First-principles data

1. GaAs (No. 216), (110) cleavage with H occupying interstitial sites on the fracture plane, 4.4 H per nm² or 1 per primitive cell of the plane, neutral cell, cut between atomic planes 2.00 Å apart, with Ga and As outermost on both sides: PBEsol on rescaled r2SCAN geometries (remark: not checked against measurements; may be of another magnetic state; the guests' form in the crystal is probably only metastable) change in the rigid work of separation per H atom (from the pure crystal's) -1.76 eV, peak traction (in rigid separation, estimated at r2SCAN's peak opening) 10.4 GPa, relative change in the peak traction (from the pure crystal's, estimated at r2SCAN's peak opening) -34.9 %